formula	system	functional	remark	bond dissociation energy at 0 K [eV]
loss of the hfac ligand from gas-phase GeCl₃(hfac) to give GeCl₃	hfac: hexafluoroacetylacetonato	r2SCAN-D4//ωB97X-D3(BJ)	not checked against measurements	2.72
gas-phase dissociation La(NH2)(OEt)2 → La(NH2)(OEt) + OEt	-	ωB97M-V//ωB97X-D3(BJ)	not checked against measurements; a structure keeps a stray imaginary mode	4.71
gas-phase dissociation YH(OEt)2 → Y(OEt)2 + H	-	CCSD(T)//ωB97X-D3(BJ)	not checked against measurements	2.92
the gas-phase dissociation AsMe2(tBu) → AsMe(tBu) + CH3	-	ωB97M-V//ωB97X-D3(BJ)	not checked against measurements	2.76
gas-phase dissociation Hf(OMe)3(OSiMe3) → Hf(OMe)3 + OSiMe3	-	PBE0-D3(BJ)//ωB97X-D3(BJ)	not checked against measurements	5.78
gas-phase dissociation VCl3(OtBu) → VCl3 + OtBu	-	r2SCAN-D4//ωB97X-D3(BJ)	not checked against measurements	3.67
gas-phase dissociation Ge(Me-amd)2 → Ge(Me-amd) + Me-amd	Me-amd: N,N'-dimethylacetamidinato	ωB97M-V//ωB97X-D3(BJ)	not checked against measurements	3.07
gas-phase dissociation Mg(OH)(hfac) → Mg(hfac) + OH	hfac: hexafluoroacetylacetonato	PBE0-D3(BJ)//ωB97X-D3(BJ)	not checked against measurements	4.58
the gas-phase dissociation CoF(iPr-amd) → CoF + iPr-amd	iPr-amd: N,N'-diisopropylacetamidinato	ωB97M-V//ωB97X-D3(BJ)	not checked against measurements; a ground state's spin is unsure; spin-contaminated	4.03
loss of the hfac ligand from gas-phase CuF(hfac) to give CuF	hfac: hexafluoroacetylacetonato	r2SCAN-D4//ωB97X-D3(BJ)	not checked against measurements	3.70
the gas-phase dissociation YCl2(NHtBu) → YCl(NHtBu) + Cl	-	B2GP-PLYP-D3(BJ)//ωB97X-D3(BJ)	not checked against measurements	5.35
the gas-phase dissociation TiH(vinyl)3 → TiH(vinyl)2 + C2H3	-	CCSD(T)//ωB97X-D3(BJ)	not checked against measurements; some of this molecule's thresholds have a large triples correction	2.97
gas-phase dissociation Si(iBu)Cl3 → SiCl3 + iBu	-	CCSD(T)//ωB97X-D3(BJ)	not checked against measurements	3.94